Simulation summary

At the r²SCAN+rVV10 level, the reaction O-H* + AlMe2(OiPr) → O-AlMe2* + iPrOH (first ligand exchange) on α-cristobalite SiO2(101) with 4.9 single silanols per nm² (1.63 nm² cell) shows a TS bond length of the new H-O bond of 1.13 angstrom, a TS bond length of the new Al-O bond of 1.86 angstrom, a saddle-point distance R(O···H) of the bond broken in the reaction of 1.32 angstrom, a saddle-point distance R(Al···O) of the bond broken in the reaction of 1.89 angstrom and a lower limit for the imaginary reaction-coordinate frequency of the activated complex of 342 cm⁻¹.